First-principles data

formula; symmetry; functional; onset of direct absorption at 1 per μm [eV]; calculated onset above band gap [eV]; onset of direct absorption at 10 per μm [eV]; direct absorption at 589 nm [per μm]; efficiency of an ideal solar cell 0.5 μm thick by direct absorption [%]
SrFe2F6; C2/m; r²SCAN+U shifted to the HSE06 gap; 6.51; 3.09; 8.20; 0.00; 0.0
Ca(VO)2(PO4)2; Fdd2; r²SCAN+U shifted to the HSE06 gap; 3.45; 0.18; 4.83; 0.00; 1.3